Compound, System, Functional, Remark, "Hf 4f7/2 core-level binding energy (CLBE, from the surface's pre-adsorption vacuum level, aligned to one measured peak) [eV]"
clean (001)-oriented monoclinic HfO2 surface, "surface Hf atom (bonded to 4 O, and to O of the adsorbate; 0.8 Å below the adsorbate-free surface's top heavy atom) beside reacted iPrOH (split into C3H7O (on Hf) and H (on O)), θ = 0.95 nm⁻²", r²SCAN ΔSCF on r²SCAN+rVV10 geometries, "its lab check passed, but had no case like this; the surface is metastable, as it has a lower form; its calibration, in a metal, may not carry over; other products may be lower; less sure for a transition metal in a compound", 21.76